Cl-passivated Si(001)-2×1, reaction AsH3(g) + Cl* → AsH2* + HCl(g) (exchange with a surface group; the two bonds swap partners) at a surface Si atom, 2.36 nm² cell; transition-state theory on rev-vdW-DF2//r2SCAN+rVV10 (remark: not checked against measurements); log10 reaction rate (s⁻¹ per free site, from the gas, 1 Torr, 400 °C) -4.7; log10 reaction rate (s⁻¹ per free site, from the gas, 1 Torr, 600 °C) -3.0; log10 reaction rate (s⁻¹ per free site, from the gas, 1 Torr, 800 °C) -1.8; log10 reaction rate (s⁻¹ per free site, from the gas, 1 Torr, 1000 °C) -1.0
H/Si(001)-(2×1), H-covered everywhere but the reaction site, reaction SiHCl3(g) → SiHCl2* + Cl* (dissociative adsorption) at the two atoms of one dimer (bare Ge and bare Ge), 2.36 nm² cell; transition-state theory on ωB97M-V//r2SCAN+rVV10 (remark: r2SCAN+rVV10 missed its lab check on barriers); base-10 logarithm of the per-site rate (s⁻¹, per free site) of barrier crossing from the gas at 1 Torr and 400 °C 0.9; base-10 logarithm of the per-site rate (s⁻¹, per free site) of barrier crossing from the gas at 1 Torr and 600 °C 1.0; base-10 logarithm of the per-site rate (s⁻¹, per free site) of barrier crossing from the gas at 1 Torr and 800 °C 1.1; base-10 logarithm of the per-site rate (s⁻¹, per free site) of barrier crossing from the gas at 1 Torr and 1000 °C 1.2; log10 of the rate constant in s⁻¹ from the adsorbed state at 400 °C 8.3; log10 of the rate constant in s⁻¹ from the adsorbed state at 600 °C 9.1
am-SiO2 with 4.1 F per nm² of surface, ligand transfer F* + SiCl2(CH3)2 → Cl* + SiFCl(CH3)2, which hands Cl to a top Si atom (originally bonded to 3 O and 1 F), 1.45 nm² cell; transition-state theory on ωB97M-V//r2SCAN+rVV10 (remark: r2SCAN+rVV10 missed its lab check on barriers; one patch of a glass that a learned potential made); log10 of the rate per empty site in s⁻¹ for gas-phase reactant at 1 Torr crossing the barrier at 150 °C -16.3; log10 of the rate per empty site in s⁻¹ for gas-phase reactant at 1 Torr crossing the barrier at 250 °C -13.1; log10 of the rate per empty site in s⁻¹ for gas-phase reactant at 1 Torr crossing the barrier at 350 °C -11.0; log10 of the rate constant (s⁻¹) from the adsorbed state at 150 °C -10.9; log10 of the rate constant (s⁻¹) from the adsorbed state at 250 °C -6.6; log10 of the rate constant (s⁻¹) from the adsorbed state at 350 °C -3.7
NH2/NH-terminated β-Si3N4(0001) (6.0 NH2/nm², 6.0 NH/nm²), etch step (*N)ZrF3 + H2O(g) → *NH + ZrF3(OH)(g) (H2O breaking the last Zr-N back bond; once the site has reacted with 2 HF; Zr in place of the reacting Si atom; the site also has a dative bond to *NH2), 1.50 nm² cell; transition-state theory on HSE06-D3(BJ)//r2SCAN+rVV10 with a ωB97M-V cluster correction (remark: r2SCAN+rVV10 missed its lab check on barriers; the products lie above the transition state); log10 reaction rate (s⁻¹ per free site, from gas, 1 Torr, 25 °C) -2.1; log10 reaction rate (s⁻¹ per free site, from gas, 1 Torr, 250 °C) -0.7; log10 reaction rate (s⁻¹ per free site, from gas, 1 Torr, 600 °C) 0.1; log10 of the rate constant in s⁻¹ for reaction from the adsorbed state at 25 °C 1.7; log10 of the rate constant in s⁻¹ for reaction from the adsorbed state at 250 °C 6.3; log10 of the rate constant in s⁻¹ for reaction from the adsorbed state at 600 °C 8.7